Simulation summary

Within GW (G0W0 from r²SCAN), a sheet of Ga2SeS (space group Pmn21) (1 layer) is found to have a calculated bandgap energy of 3.93 eV. tetragonal Ta2W2VC5(110) (space group #139) (8.7 Å thick) was studied in HISS, where its calculated bandgap energy equals 0.00 eV. orthorhombic NiTi(010) (space group #62) (8.1 Å thick) was studied in HSE06, where its calculated bandgap energy equals 0.00 eV. As measured, bulk NiTi (phase not stated) has a band gap of 0 eV (metallic, no gap). A (001) film of LaIr4Ge6 (about 9 Å thick (on the ordered crystal's own axes), with Si for the outermost Ge) was studied in PBEsol, where its calculated bandgap energy equals 0.00 eV. A 2D sheet of monoclinic Ga3TeSeS (space group #8) (1L) was studied in rVV10, where its calculated bandgap energy equals 1.18 eV. Within r²SCAN+SOC, monoclinic Pt2Pd3Zn2(100) (space group #12) (13.1 Å thick) is found to have a calculated bandgap energy of 0.00 eV. Within HSEsol, the (110) surface of Ca2BiAs (space group P4/mmm) (10.0 Å film) is found to have a calculated bandgap energy of 0.00 eV. monoclinic AgHg2GaSeS3 (space group #8) was studied in PBE0-1/3, where its calculated bandgap energy equals 2.22 eV. trigonal In2Ga2PSb3(11-20) (space group #156) (8.7 Å thick) was studied in r2SCAN, where its calculated bandgap energy equals 1.23 eV. Within PBEsol, orthorhombic ZnIn2SiN4 (space group #42) is found to have a calculated bandgap energy of 0.93 eV. Within DD-r²SCANH, monoclinic Ba2CaPbSe4 (space group #10) is found to have a calculated bandgap energy of 3.08 eV. Within HSE06, monoclinic InAl2As3(010) (space group #9) (18.5 Å thick) is found to have a calculated bandgap energy of 1.68 eV. A (100) thin film of SrPd2Si2 (roughly 8 Å in thickness, outermost Pd sites occupied by Cu) was studied in HSE06, where its calculated bandgap energy equals 0.00 eV. Within HSE06, orthorhombic Fe2CoNi3(010) (space group #65) (5.2 Å thick) is found to have a calculated bandgap energy of 0.00 eV. CsTl2NbTe4 (space group I-42m) was studied in r2SCAN, where its calculated bandgap energy equals 1.81 eV. orthorhombic CdHg2SSeTe (space group #44) was studied in PBE0, where its calculated bandgap energy equals 0.38 eV.